At the HSE06 level, Ba2CoB2O6 (space group C2/m) (remark: not the ground state) shows a volume of 13 Å³ per atom. At the r2SCAN level, Sc_Sn⁰ in intermetallic ScPt9Sn2 (space group P4/mmm) (24-atom host supercell) shows a density of states within about 0.4 eV of the Fermi level of 0.494 states/eV per atom. At the optPBE-vdW level, a neutral B interstitial in ZrTaSi (space group P4/nmm) (24-atom cell) shows a density of states within about 0.4 eV of the Fermi level of 0.438 states/eV per atom. At the r2SCAN+SOC level, Pb_Si in vanadium silicide VSi2 (space group I4/mmm) (1 in every 18 substituted) shows a density of states within about 0.4 eV of the Fermi level of 0.420 states/eV per atom. At the PET-OMat-S (machine-learned potential) level, Ni12CrGe5 (space group P-62m) (far pair) shows an interaction energy of the pair (negative for attraction) of 0.039 eV. According to r2SCAN, Ta4CrMn (space group Amm2) has a mean distance from Ta to its 8 nearest neighbours of 2.744 Å. At the TM level, Sc3SiSe2 (space group C2/c) shows a density of states within about 0.4 eV of the Fermi level of 0.337 states/eV per atom. At the r2SCAN level, Ni5SbGe2S8 (space group P1) (closely spaced dopants) (remark: doubtful: the cells may differ in a second way, such as a distortion that only some of them made, so their differences needn't come from the stated change) shows an interaction energy of the pair (negative for attraction) of -1.091 eV. According to r2SCAN, the (11-20) face of gold gallium sulfide AuGaS2 (space group R-3m) (5.4 Å thick) (remark: doubtful: the cell's symmetry or starting geometry may have kept it from a lower structure) has a surface energy of 0.5 J/m². At the HSE12s level, a (010) film of RhCu5 (about 7 Å thick, with Ni for the outermost Cu) shows a magnetic moment of 0.5 μB per atom. According to r2SCAN, the (110) surface of SrCaInN (space group Cmcm) (10.6 Å film) has a density of states within about 0.2 eV of the Fermi level of 0.317 states/eV per atom. According to rVV10, the intermetallic Ti2TaW2Mo4 (100) surface (space group C2/m) (6.4 Å thick) has a computed band gap of 0.0 eV.